{"compound": "Bi2Te3", "space_group": "R-3m, No. 166", "system": "free-standing 2D crystal, 2 layers", "measured": "Bi2Te3 (R-3m): electron affinity = 5.2 eV", "method": "PBEsol+D3(BJ)", "E_vac − E_CBM [eV]": 4.50}
{"compound": "HfNi2Si2", "space_group": "I4/mmm, No. 139", "system": "(100) surface, 7.4 Å film", "method": "GGA-PBE", "remark": "doubtful: it includes the strain energy of another functional's geometry", "E_surf [J/m²]": 2.20}
{"compound": "GaAl5N6", "space_group": "P31m, No. 157", "system": "O_N center (site 3 of 3), 5.56% O", "method": "r²SCAN", "cell length a [Å]": 5.417, "unit-cell edge length c [Å]": 5.045, "average bond length at the dopant site (4 nearest neighbors) [Å]": 1.958, "ΔV_atom/V_atom [%]": 1.202}
{"compound": "CdI2-type MgBr2", "space_group": "P-3m1, No. 164", "method": "PET-OMAD-S+D3(BJ) (machine-learned potential)", "V/N [Å^3/atom]": 24.7}
{"compound": "Ti2VN3", "space_group": "I4/mmm, No. 139", "system": "(110) surface, 8.3 Å film", "method": "r²SCAN+rVV10", "DOS within ~0.2 eV of EF [states/eV per atom]": 0.490}
{"compound": "Sc2AlInO6", "space_group": "Cm", "method": "MACE-MPA-0 (machine-learned potential)", "remark": "doubtful: the cell and its end members may not have kept one structure", "mixing enthalpy with respect to C2/m ScAlO3 and C2/m ScInO3 [meV per atom]": 43.07}
{"compound": "TaMo2WCN3", "space_group": "P3m1, No. 156", "method": "revPBE+SOC", "remark": "doubtful: it includes the strain energy of another functional's geometry", "enthalpy of formation [eV/atom]": -0.29}
{"compound": "β-NaS", "space_group": "P6_3/mmc, No. 194", "system": "(11-20) surface, 8.9 Å film", "method": "r²SCAN", "E_vac − E_CBM [eV]": 2.40}
{"compound": "MgCdAsCl", "space_group": "P3m1, No. 156", "method": "r²SCAN", "cell length a [Å]": 4.407, "unit-cell edge length c [Å]": 6.667, "crystallographic density Dx [g/cc]": 3.659, "average distance from each atom to its closest neighbor [Å]": 2.544, "shortest nearest-neighbor distance [Å]": 2.495}
{"compound": "MgCdZn2O4", "space_group": "P3m1, No. 156", "system": "neutral H_i center, 32-atom cell", "method": "LDA", "maximum change in position of a host atom [Å]": 0.433}
{"compound": "PdTeSe", "space_group": "C2/m, No. 12", "system": "(001) surface, 11.5 Å film", "method": "LDA", "DOS within ~0.2 eV of EF [states/eV per atom]": 0.537}
{"compound": "γ-GaSe", "system": "Ge_Ga center (site 2 of 2), 1 in 14", "method": "PBE+D3(BJ)", "cell length a [Å]": 3.794, "unit-cell edge length c [Å]": 23.77, "average bond length at the dopant site (4 nearest neighbors) [Å]": 2.555, "ΔV_atom/V_atom [%]": 0.467}
{"compound": "AlGaP2O8", "space_group": "C2, No. 5", "method": "GGA-PBEsol", "Hill shear modulus [GPa]": 25.31, "Young's modulus E in the Hill approximation [GPa]": 47.08, "mixing enthalpy with respect to C2221 GaPO4 and C2221 AlPO4 [meV per atom]": 0.494, "VRH Poisson's ratio": -0.070, "polycrystalline P-wave velocity [km s⁻¹]": 4.194, "transverse elastic wave velocity in the polycrystal [km s⁻¹]": 3.061}
{"compound": "Nb2O5", "space_group": "Pmmn, No. 59", "system": "(010) surface, 19.3 Å film", "measured": "Nb2O5 (phase not stated): band gap = 3.4 eV (n-type)", "method": "HSE06@PBE", "calculated electronic band gap [eV]": 3.22}
{"compound": "1T-PtSSe", "system": "free-standing 2D crystal, 5 layers", "method": "rev-vdW-DF2", "remark": "doubtful", "work function Φ [eV]": 5.84}
{"compound": "Ta3WGe4Si4", "space_group": "Cm, No. 8", "method": "LDA", "remark": "doubtful: it includes the strain energy of another functional's geometry", "enthalpy of formation [eV/atom]": -0.34}
{"compound": "Hf2ZrTiO8", "space_group": "Cm, No. 8", "method": "GGA-PBE", "cell length a [Å]": 11.14, "lattice parameter b [Å]": 3.974, "unit-cell edge length c [Å]": 7.912}
{"compound": "NaCl-type MgSe", "system": "(110) surface, 5.8 Å film", "method": "PBEsol+D3", "E_vac − E_CBM [eV]": 4.38}
{"compound": "ZrO2", "space_group": "P42/nmc", "system": "(100) surface, 7.2 Å film", "measured": "bulk ZrO2 (tetragonal, P42/nmc): band gap = 5.8 eV", "method": "PBE0@PBE", "calculated electronic band gap [eV]": 6.07}
{"compound": "ZrSn3Se3S5", "space_group": "P1, No. 1", "method": "PBE+D3(BJ)", "CBM effective mass [m_0]": 0.48}
{"compound": "cinnabar-type HgO", "system": "neutral H_i center, 24-atom cell, O-rich", "method": "LDA", "remark": "doubtful: it includes the strain energy of another functional's geometry", "defect formation enthalpy ΔHf [eV]": -0.59}
{"compound": "LiF", "system": "(110) surface, 7.2 Å film", "measured": "LiF (Fm-3m): surface energy = 0.34 J/m² (single crystal)", "method": "GGA-PBE", "E_surf [J/m²]": 0.76}
{"compound": "InP", "system": "(110) surface, 10.5 Å film", "method": "GGA-PBE", "average distance from each atom to its closest neighbor [Å]": 2.560, "geometric slab thickness excluding atomic radii [Å]": 8.869, "shortest nearest-neighbor distance [Å]": 2.537}
{"compound": "half-Heusler ZrCoSb", "space_group": "F-43m, No. 216", "method": "GGA-PBE", "V/N [Å^3/atom]": 18.9}
{"compound": "Pt2Bi3Sb", "space_group": "R-3, No. 148", "system": "(0001) surface, 4.0 Å film", "method": "GGA-PBE", "work function Φ [eV]": 3.87}
{"compound": "alpha-Sr2VO4", "space_group": "I4/mmm", "system": "(001) surface, 18.8 Å film", "method": "GGA-PBE", "work function Φ [eV]": 1.80}
{"compound": "α-LiH2N", "space_group": "I-4", "system": "neutral Li vacancy (4-fold site), 32-atom cell, from the pure elements", "method": "GGA-PBEsol", "defect formation enthalpy ΔHf [eV]": 3.65}
{"compound": "TiNiGa", "space_group": "P-62m, No. 189", "system": "(10-10) surface, 5.8 Å film", "method": "GGA-PBEsol", "DOS within ~0.2 eV of EF [states/eV per atom]": 1.193}
{"compound": "Ga3Al5P8", "space_group": "P3m1", "system": "Si substituting for P (next to 2 Al and 2 Ga), 1 in 16", "method": "PBE+D3", "remark": "doubtful: the moment doesn't fit the electron count, so bands are partly filled on this k-mesh", "calculated largest energy gap near the Fermi level [eV]": 1.144, "calculated HOMO-LUMO energy gap ΔEHL [eV]": 0.000}
{"compound": "Sr3In6PbAs5", "space_group": "P31m, No. 157", "system": "close pair", "method": "HSEsol", "remark": "doubtful: the moment doesn't fit the electron count, so bands are partly filled on this k-mesh", "calculated HOMO-LUMO energy gap ΔEHL [eV]": 0.000, "M_tot per cell [μB]": 0.506, "largest local spin magnetic moment μ_spin [μB]": 0.075}
{"compound": "Ga8P6AsSb", "space_group": "Cm", "method": "MACE-MPA-0 (machine-learned potential)", "B0 [GPa]": 74}
{"compound": "Pb2ZrTiO6", "space_group": "I4mm, No. 107", "method": "GGA-PBEsol", "crystallographic density Dx [g/cc]": 8.090, "average distance from each atom to its closest neighbor [Å]": 2.051, "cell length a [Å]": 5.669, "unit-cell edge length c [Å]": 8.296, "mean bond length at the Ti site for 5-fold coordination [Å]": 1.938, "mean bond length at the Zr site for 5-fold coordination [Å]": 2.058}